{"formula": "SrGe(PO4)2", "sg": "C2/c", "xc": "DFT-HSE06", "calculated Eg [eV]": 6.50}